Computed values

RPBE gives diffusion of the pair of substitutional S and a vacancy on Cu sites along the coincidence interface of Al-terminated θ-CuAl2(001) with TiN(001) (1:4 coincidence cell, rotation angle 0°, TiN strained by 0.3% and 0.3%) (remark: the same calculation in r2SCAN missed its lab check; an idealized interface; a path might leave an antisite behind; the defect's lowest form includes an antisite, and might come apart; a lower path may exist) a lowest-direction migration energy relative to bulk of 0.33 eV and a migration barrier in the easiest direction minus the bulk's, plus the segregation energy of 0.13 eV.